Calculated properties

| Compound | Symmetry | System | Method | Remark | Result |
|---|---|---|---|---|---|
| Si at the Σ11 (113)[1-10] symmetric tilt grain boundary in fcc Al | - | substituting on the most open Al site, one solute atom per 0.93 nm² | r2SCAN | this method missed its lab check | segregation energy from a substitutional site in bulk Al (negative if bound) 0.02 eV |
| the reaction cyclo[CH(O)CH2CH2CHCHCH]* → chd* + O* on Ru(10-11) | - | chd: 1,3-cyclohexadiene | harmonic transition-state theory on RPBE//rev-vdW-DF2 | - | log10 of the forward rate constant in s⁻¹ (200 °C) 8.6; log10 of the forward rate constant in s⁻¹ (300 °C) 9.6; log10 of the forward rate constant in s⁻¹ (400 °C) 10.2; log10 of the backward rate constant in s⁻¹ (300 °C, per site at unit coverages) 2.1 |
| amorphous multicomponent oxide with In, Ga and Zn cations in a mole ratio of 10:1:1 | - | In atom (bonded to 5 O; 3.56 Å from the defect) at an O vacancy holding one H (charge -1; as H on metal; the missing O was bonded to 4 In; nearest metals In at 2.2 Å, In at 2.2 Å, In at 2.2 Å, In at 2.3 Å and In at 3.6 Å) | r2SCAN | such values missed their lab check, which had only other elements; a learned potential made the glass; it may ionize in a larger cell; metals trap two of the electrons, and in HSE06 such forms are almost never as stable as charge +1; the sign means little, as η is near 1 | quadrupole coupling C_Q of ¹¹⁵In 242 MHz; field-gradient asymmetry η 0.90 |
| gas-phase reaction Al(C2H5)2(EtCp) → Al(C2H5)2(CH3) + cyclo[C(CH2)CHCHCHCH] | - | - | transition-state theory on ωB97M(2)//PBE0-D3(BJ) with Lindemann falloff | the same calculation in ωB97M-V missed its lab check on main-group rates; a bond opens before this saddle, over an unknown barrier | log10 of an upper bound on the rate constant in s⁻¹ (300 °C, in 100 Pa of N2) -5.4 |
| solid In(iPr-guan)2(NMe2) | - | hypothetical P21/c molecular crystal with 4 formula units in the primitive cell, packing taken from the Ga analog | PBE0-D4//rev-vdW-DF2 | the same calculation in rev-vdW-DF2 missed its lab check on differences between like compounds | static sublimation energy (no vibrations) 108.6 kJ/mol; sublimation enthalpy at 298 K (estimated as the static energy minus 2RT) 103.7 kJ/mol; D4 dispersion part of the static sublimation energy 130.0 kJ/mol |
| H interstitial in amorphous In-Ga-O (In:Ga = 1:5) | - | E_F = E_CBM, μ = ½E(H2) | r2SCAN | a learned potential made the glass; the activation energy is too high, to judge by measurements | standard deviation over samples of the lowest formation energy plus long-range migration barrier (charge +1) 0.10 eV |
| aqueous conversion of [HfF3(OH)2(H2O)]⁻ (octahedral, singlet) to [HfF3(OH)2(H2O)2]⁻ (pentagonal bipyramidal, singlet) | - | liquid water as the balancing species | ωB97M-V/SMD//B3LYP-D4 with 12 explicit outer waters and a learned potential's vibrations | not checked against measurements; unsure by about 10 kJ/mol | standard Gibbs energy change at 25 °C 26.0 kJ/mol |
| bare monoclinic ZrO2(-111) | - | surface O atom (bonded to 3 Zr, and to Si of the adsorbate; 0.2 Å below the adsorbate-free surface's top heavy atom) beside reacted Si2Cl6 (split into Cl4Si2 (on O and Zr) and 2 × Cl (on Zr)), coverage 0.75 per nm² | HSE06 ΔSCF on r²SCAN+rVV10 geometries | its lab check passed, but had no case like this; other products may be lower | core-level O 1s binding energy (from the vacuum level of the adsorbate-free surface, calibrated to one measured line) 537.13 eV; core-level O 1s binding-energy shift (relative to the substrate's own line) 1.95 eV |
| the gas-phase reaction Si2H6 → SiH3SiH + H2 | - | - | PBE0-D3(BJ) | - | magnitude of the transition state's imaginary frequency 949 cm-1; shortest Si-H distance in the transition state (breaking bond) 1.549 Å; longest Si-H distance in the transition state (breaking bond) 1.635 Å; H-H distance in the transition state (forming bond) 1.111 Å |
| SiIN(CH3)2* → N(CH3)2* + SiI* on the Si-terminated TiSi(210) surface (b < c < a) | - | - | rev-vdW-DF2 | not checked against measurements | reaction energy (each species adsorbed separately) 0.57 eV |
| dissociation of IrH(PF3)2 into Ir(PF3)2 and H in the gas phase | - | - | r²SCAN-D4//ωB97X-D3(BJ) | not checked against measurements | bond dissociation energy at 0 K 3.18 eV |
| the reaction Mo((CH3)3CNH2)N* → MoN* + (CH3)3CNH2* on Mo/N-terminated β-Mo2N(001) | - | - | r²SCAN+rVV10//rev-vdW-DF2 | the same calculation in rev-vdW-DF2 missed its lab check; the saddle has no imaginary mode on a rigid slab; an earlier saddle may be higher; the saddle is mainly another motion than the bond's breaking | activation barrier from the adsorbed reactant 0.46 eV |
| Yb-substituted AlN in the layered hexagonal phase, kept flat, with Yb at 4.17% cation-site occupancy | - | unstressed, disorder represented by a single Al46Yb2N48 quasirandom cell | PBEsol | not checked against measurements | energy relative to the wurtzite phase 179.3 meV per formula unit |
| Ta2N | P-3m1 | randomly placed Al atoms on Ta sites, 6.1 per 100 lattice sites, or 9% of the Ta sites | LDA on PBEsol geometries | - | density of states at the Fermi level 0.38 states/(eV atom) |
| freestanding (001)-oriented ZrO2 thin film 6 cation layers thick, cut from the ferroelectric orthorhombic Pca2_1 phase | - | P along [001], 1×2 supercell, 2 each of OH⁻ on the (+) polar surface and H⁺ on the (−) polar surface, Zr-site doping with 1 Sr plus 1 O vacancy per 53 Å² supercell, Sr in cation layer 1 counted from the (+) surface | r²SCAN on r²SCAN+rVV10 geometries | not checked against measurements | solution energy (taking up rock-salt SrO and giving off monoclinic ZrO2) -1.228 eV per Sr |
| two-atom system of uncharged Mo and Pd in free space | - | lowest electronic state identified | scalar-relativistic r²SCAN | - | energy of the next electron configuration found above the lowest (0.7 Å apart) 0.43 eV; energy of the next electron configuration found above the lowest (0.8 Å apart) 0.78 eV; energy of the next electron configuration found above the lowest (0.9 Å apart) 0.64 eV; energy of the next electron configuration found above the lowest (1 Å apart) 0.44 eV; energy of the next electron configuration found above the lowest (1.1 Å apart) 0.09 eV; energy of the next electron configuration found above the lowest (1.2 Å apart) 0.06 eV |